Simulation summary

- BiSnPt₂ [No. 187], neutral nitrogen interstitial defect, relative to the pure elements, supercell of 32 atoms: r2SCAN+D3(BJ) ΔE_f 3.03 eV
- Mo₁₀Si₅P [No. 5], neutral silicon vacancy defect (next to 10 Mo), relative to the pure elements, supercell of 32 atoms: BEEF-vdW (remark: doubtful: it includes the strain energy of another functional's geometry) ΔE_f 2.72 eV
- Zn₃PdY₃Ge₂ [No. 157], neutral zinc antisite on the germanium site, relative to the pure elements, supercell of 54 atoms: GGA-PBEsol ΔE_f 1.42 eV
- Sn₂Mg₂Sr [No. 129], neutral strontium interstitial, relative to the pure elements, supercell of 30 atoms: r²SCAN ΔE_f 1.92 eV
- PdPtSc₂ [No. 123], neutral palladium antisite on the platinum site, relative to the pure elements, supercell of 32 atoms: r²SCAN ΔE_f 0.80 eV
- Al₂In₃NP₄ [No. 8], neutral aluminum interstitial, relative to the pure elements, supercell of 30 atoms: PET-OMAD-S (machine-learned potential) ΔE_f 0.43 eV
- Y5Ir2Sb [Fmmm], neutral Sb vacancy, 32-atom cell, from the pure elements: HSE (remark: doubtful: it includes the strain energy of another functional's geometry) ΔE_f 3.29 eV
- PtPd3Se8 [C2/m], neutral Se interstitial, 36-atom cell, from the pure elements: LDA (remark: doubtful: it includes the strain energy of another functional's geometry) ΔE_f 1.42 eV
- PdAgTl2Cl6 [Fm-3m], neutral Tl vacancy, 40-atom cell, from the pure elements: LDA (remark: doubtful: it includes the strain energy of another functional's geometry) ΔE_f 1.83 eV
- Zn₈CuHf₃ [No. 8], neutral nitrogen interstitial defect, relative to the pure elements, supercell of 36 atoms: PET-OMAD-S (machine-learned potential) ΔE_f -0.88 eV
- ZnNa₂O₂ [No. 14], neutral sodium vacancy defect (site 2 of 2), relative to the pure elements, supercell of 40 atoms: LDA (remark: doubtful: it includes the strain energy of another functional's geometry) ΔE_f 3.44 eV
- famatinite-type InGa3P4 [I-42m], neutral In vacancy, 32-atom cell, from the pure elements: optPBE-vdW ΔE_f 3.73 eV